DFT (r2SCAN) run on hafnium zirconate (HfZrO4) (space group Pc), pair made of Hf-site Ga and an O-site vacancy (GaHf–VO), O site, CN = 2 Hf + 1 Zr, ⟨d⟩ = 2.11 Å, M = 0 μB (q = -1) and 1 μB (q = -2) (remark: from an extrapolated curve; such values missed their lab check) finished: relaxation energy in charge state -2, from the equilibrium geometry of charge state -1 = 0.71 eV, Huang–Rhys factor for lattice relaxation after the charge-state change -1 → -2, evaluated in charge state -2 = 26
rev-vdW-DF2 with HSE06 band edges run on C40 moly disilicide, Mn interstitial (Mn_i), Δμi = 0 for all elements, relative to the elemental phases (remark: an unsure finite-size correction; a lower state may be missing; not checked against measurements) finished: energy of defect formation with the Fermi level at the gap centre = 4.04 eV, favoured charge state with the Fermi energy at the middle of the band gap = -2 e
RPBE run on single Al adatom on 3% biaxially tensile-strained Cu(100) (remark: the same calculation in r2SCAN+rVV10 missed its lab check on metal adatoms) finished: Eb of the adatom relative to the free atom (negative = bound) = -3.071 eV
PBEsol on r2SCAN geometries run on ruthenium monosilicide (RuSi) (space group Pm-3m), vacancy-mediated vanadium diffusion, Si-site species + V_Si pair, chemical-potential range cut off by elemental precipitation or spontaneous vacancies, stability against other compounds not imposed (remark: the same calculation in r2SCAN missed its lab check; the lone guest isn't fully relaxed; a moment differs between the k-meshes; diffusion in real samples may be far faster) finished: Ea for diffusion, equilibrium cv, Ru-rich = 3.77 eV, Ea for diffusion, equilibrium cv, Si-rich = 4.69 eV
ωB97M-V/C-PCM//B3LYP-D4 run on Si–Br bond scission by HF2⁻(aq) in the Si(SiH3)3–Br cluster representing a halogen-etched Si surface, 4 additional explicit water molecules, 1 M etchant, associative mechanism (remark: this method missed its lab check; no saddle was found, so a constrained structure stands in for it; in ωB97M-V/SMD it lies below a neighboring minimum, so is no barrier from that side) finished: Gibbs free energy of the first transition state (Si-F bond formation) relative to the separated reactants at 25 °C = 18.4 kJ/mol
HSE06 on r2SCAN geometries run on amorphous InZnO_x (In/Zn = 1/2), In atom (bonded to 5 O; to 6 O without the defect; 2.79 Å from the defect) at an O vacancy holding one H (charge -1; as H on metal; the missing O was bonded to 3 In and 2 Zn; nearest metals In at 1.8 Å, Zn at 2.1 Å, In at 2.3 Å, In at 2.8 Å and Zn at 2.9 Å) (remark: such values missed their lab check, which had only other elements; a learned potential made the glass; it may ionize in a larger cell; metals trap two of the electrons, and in HSE06 such forms are almost never as stable as charge +1; the sign means little, as η is near 1) finished: ¹¹⁵In NMR quadrupolar coupling parameter C_Q = -201 MHz
DFT (PBEsol) run on SiO2(101) (α-cristobalite, 4.9 single silanols/nm²), band of the C-C stretch of CH3 bonded to C (the lower in wavenumber of 2 such; 3 modes per cell) at the reacting site after the step O-H* + Hf(OiPr)4 → O-Hf(OiPr)3* + iPrOH, 1.6 nm² surface cell (remark: such values missed their lab check in r2SCAN+rVV10; another conformer than in r2SCAN+rVV10; the product may have lower forms) finished: intensity-weighted centroid of the harmonic frequencies = 824 cm-1
DFT (PBEsol) run on rhombohedral lanthanum aluminum oxide (space group R-3c), Ag interstitial (Ag_i), most stable configuration on the diffusion path (remark: rough, as the host's stress is far from linear; a rival form or path lies close; not checked against measurements) finished: minimum principal component of the elastic dipole tensor, charge state +1, Fermi level at the valence band maximum (positive for expansion) = 22.5 eV, median eigenvalue of Pij for q = +1 and EF = Ev (positive = lattice expansion) = 27.6 eV, highest elastic dipole principal value for the defect with charge +1, Fermi level at the top of the valence band (expansion positive) = 36.7 eV
DFT (PBEsol) run on bcc wolfram, Ni-vacancy complex (NiW–VW), most stable configuration on the diffusion path (remark: this method missed its lab check) finished: V_rel = -9.6 Å^3
PBEsol ΔSCF on r2SCAN+rVV10 geometries run on bare (100) face of TiN, surface Ti atom (bonded to 5 N, and to C of the adsorbate; 0.1 Å above the adsorbate-free surface's top heavy atom) beside intact adsorbed HCHO, 0.86 nm⁻² coverage (remark: its lab check passed, but had no case like this; its calibration, in a metal, may not carry over) finished: binding energy of the Ti 2p3/2 photoemission line (zero at the Fermi level, calibrated using one measured line) = 454.92 eV
LAK on r2SCAN geometries run on amorphous InZnO_x (In/Zn = 1/3), Zn atom (bonded to 4 O at 1.90 to 2.03 Å) (the 4th highest in coupling of 4 such), quenched, defect-free, sample ID 5 (remark: such values missed their lab check; a learned potential made the glass) finished: ⁶⁷Zn quadrupole coupling constant (C_Q) = -22.9 MHz
r2SCAN+rVV10 on rescaled PBEsol geometries run on elemental ruthenium (Ru) (space group P63/mmc), Br atom adsorption on the (0001) surface, unreconstructed vicinal (01-19) surface with alternating A and B steps, mean terrace width 10.5 Å, Br in an fcc site at the close-packed B step (triangular microfacet), bound to 2 step-edge and 1 terrace Ru atoms, one Br per 8.1 Å of step length (remark: not checked against measurements) finished: relative energy ΔE with respect to the most favorable terrace site = -0.20 eV
hybrid DFT (HSE06) run on Si4O5N2 on (001) silicon, O atom (bonded to 2 Si at 1.59 to 1.66 Å with an angle of 149°; 2.7 Å from the defect's centre; 0.7 Å into the amorphous Si4O5N2 from the interface) at a regular Si-Si bond with added F (charge -1; 1.0 Å into the Si from the interface) in a stack (remark: one small model of the interface; atoms move off their sites; a bond of the stack has broken) finished: ground-state O partial charge from intrinsic atomic orbitals = -0.91 e
CCSD(T)//ωB97X-D3(BJ) run on gas-phase ion-pair formation e⁻ + AlMe2(StBu) → AlMe(StBu)⁺ + CH3⁻ + e⁻ (remark: not checked against measurements) finished: thermochemical reaction threshold ΔE(0 K) = 9.49 eV
PBEsol on rescaled r2SCAN geometries run on platinum dialuminide (PtAl2) (space group Fm-3m), self-supporting film (orientation (110), thickness 0.21 nm), number of atomic layers N = 1 (remark: this method missed its lab check on elements' work functions) finished: work function Φ = 4.48 eV
hybrid DFT (HSE06) run on zinc-blende GaP (space group F-43m), Nb on Ga's site, in its lowest form at each charge (remark: not checked against measurements) finished: principal value of the isotropic elastic dipole tensor, P, for q = 0 (positive = expansive) = 4.1 eV
rev-vdW-DF2 run on SiH2I2 adsorbed on Ni/Si-terminated NiSi(111) precovered with 1.3 iPr-amd per nm², 1.54 nm² cell, iPr-amd: N,N'-diisopropylacetamidinate (remark: this method missed its lab check on clean surfaces; an adsorbed state may be short-lived; the clean surface's cell may differ in width; it binds differently on the clean surface) finished: adsorption energy penalty vs. the clean surface (positive = weaker binding) = 0.05 eV
DFT (r2SCAN) run on amorphous InGaZnO4 generated with a cooling rate of 270 K/ps, O atom (bonded to 1 In and 2 Ga; 2.46 Å from the defect) at an O vacancy with one H 3.6 Å away (charge -1; as H on metal; the missing O was bonded to 2 In and 1 Ga; the metals nearest to the vacant site are Zn at 1.5 Å, In at 1.9 Å, Zn at 2.1 Å, Zn at 2.6 Å and Ga at 3.0 Å) (remark: such values missed their lab check; a learned potential made the glass; metals trap two of the electrons, and in HSE06 such forms are almost never as stable as charge +1; includes a lasting rearrangement of the glass) finished: ¹⁷O C_Q = 4.63 MHz, asymmetry parameter of the nuclear quadrupole interaction = 0.65
DFT (PBEsol) run on rutile-phase TiO2 containing 1 Zn in place of Ti and 2 F in place of O per 16 formula units, most stable ordering identified (Cm), optimized at zero stress, undistorted rutile axes labeled so that a ≤ b (remark: not checked against measurements; functionals disagree on whether it's polar; undoped rutile TiO2 comes out much too soft; includes local shifts around the defects) finished: mean Ti polar displacement ⟨ua⟩ = 0.009 Å, average polar displacement of Ti along b = 0.009 Å, c component of the average Ti polar displacement = 0.023 Å
ωB97X-D3(BJ) run on gaseous BMe2(dmp), name: (3-dimethylaminopropyl)dimethylborane finished: minimum B–C distance between central atom and ligand = 1.626 Å, longest center-to-ligand B–C distance = 1.642 Å, interatomic distance d(B-N) = 1.716 Å, min ∠C-B-C = 111 degrees, maximum C-B-C angle = 116 degrees, smallest angle between B–C and B–N bonds at the same B atom = 98 degrees
DFT (r2SCAN) run on Ti atom dissolved interstitially in amorphous Mo2C, initial guess: largest voids, structure relaxed, mean across sites (remark: a learned potential made the glass) finished: Bader charge of Ti at the saddle point of the lowest-barrier hop = 1.22 e, volume enclosed by the zero-flux surfaces around Ti at the lowest-barrier hop's saddle point = 9.7 Å^3, magnetic moment on Ti at the transition state for the lowest-energy-barrier hop = 0 μ_B, distance from Ti to its nearest atom at the easiest hop's saddle = 2.07 Å
r2SCAN on r2SCAN+rVV10 geometries run on AlN(10-10), with one OH on each top Al and one H on each top N, Si atom (bonded to 2 H and 2 Cl, and to O of the surface) of intact adsorbed SiH2Cl2, coverage 1.08 per nm² (remark: the surface is metastable, as it has a lower form) finished: Si Bader charge (ground state) = 2.79 e, Bader charge of Si with the core hole (hole charge included) = 2.12 e, Bader electron gain ΔN of the adsorbate in response to core ionization (overestimates the transferred charge) = 0.23
rev-vdW-DF2 run on bare Pt(111), ordered monolayer of the phosphonic acid C18H39O3P (R-PO(OH)2 → RPO3* + H2, R = octadecyl), 5 molecules per nm², 1 per cell (remark: not checked against measurements) finished: grafting energy per molecule from the vapour onto the ungrafted surface (favourable when negative) = -1.18 eV, reaction energy per unit area relative to the uncoated surface and gas-phase molecules (negative = favorable) = -5.9 eV/nm², surface work function prior to functionalisation = 5.99 eV
r2SCAN on r2SCAN+rVV10 geometries run on a free-standing (011) film of 6 cation layers cut from polar orthorhombic (Pca21) ZrO2, polar axis c, 1×2 cell, with 1 × (O²⁻ added on the positive face and O²⁻ taken off on the negative face) per 76 Å² cell (remark: not checked against measurements; the bare film is only metastable) finished: total-energy difference from the pristine slab per charge pair introduced at the surfaces (negative = stabilizing) = -2.077 eV